First-principles data

We ran LDA on Sn6Si3C (I-4m2, #119) (remark: doubtful) and found that its density of states within about 0.2 eV of the Fermi level is 0.194 states/eV per atom.
We ran LDA on RhCoCdAl (F-43m, #216) and found that its density of states within about 0.2 eV of the Fermi level is 0.553 states/eV per atom and its mean Fermi velocity is 3.946 10⁵ m/s.
We ran MGGAC on TaPdTe4 (Cm, #8) and found that its density of states within about 0.2 eV of the Fermi level is 0.545 states/eV per atom.
When Ti4AuAsP2 (P-6m2, #187) is calculated with revTPSS, the density of states within about 0.2 eV of the Fermi level is 0.816 states/eV per atom.